{"compound": "gaseous Si2Br6⁻", "system": "doublet, anion of: hexabromodisilane", "method": "ωB97X-D3(BJ)", "algebraically smallest Hirshfeld charge of an individual bromine atom [e]": -0.24, "maximum Hirshfeld partial charge among the Br atoms [e]": -0.17, "net charge on each Si atom from Hirshfeld population analysis [e]": 0.08, "lowest Hirshfeld spin population among the bromine atoms": 0.03, "maximum Hirshfeld net spin (α − β) at any one bromine centre": 0.15, "lowest Hirshfeld spin population among the silicon atoms": 0.29}